DFT-PBE run on Eu3Ge5 (Cmcm) finished: density = 7.31 g/cm³, energy above the convex hull of competing phases = -38 meV/atom, atomization energy per atom = 3.70 eV atom⁻¹, D(E_F) = 0.65 per eV per atom
DFT-r2SCAN run on Ca2Ir3Pt6B6 (P6/mmm) finished: density = 12.79 g/cm³, atomization energy per atom = 6.20 eV atom⁻¹, D(E_F) = 0.26 per eV per atom
DFT-PBE run on TaIrB (Pnma) finished: density = 16.79 g/cm³, energy above the convex hull of competing phases = 123 meV/atom, atomization energy per atom = 7.84 eV atom⁻¹, D(E_F) = 0.52 per eV per atom
DFT-r2SCAN run on TaBe3 (R-3m) finished: density = 8.32 g/cm³, energy above the convex hull of competing phases = -54 meV/atom, atomization energy per atom = 5.10 eV atom⁻¹, D(E_F) = 0.25 per eV per atom; vs experimental value: density = 8.345 g/cm³ (X-ray density)
DFT-r2SCAN run on SiO2 (Ima2) finished: density = 1.86 g/cm³, atomization energy per atom = 6.45 eV atom⁻¹; vs experimental value: SiO2 (amorphous, fused quartz): density = 2200 kg/m³ (298 K); SiO2 (quartz, P3121): cohesive energy = 6.395 eV per atom (0 K)
r2SCAN+U run on LiAgFeF6 (No. 5) finished: density = 4.06 g/cm³
DFT-r2SCAN run on Sr2Ca2Ni3C5 (No. 12) finished: density = 4.08 g/cm³, energy above the convex hull of competing phases = -11 meV/atom, atomization energy per atom = 5.22 eV atom⁻¹, D(E_F) = 0.21 per eV per atom
r2SCAN+U run on CoV2O6 (No. 2) finished: density = 3.22 g/cm³, energy above the convex hull of competing phases = 14 meV/atom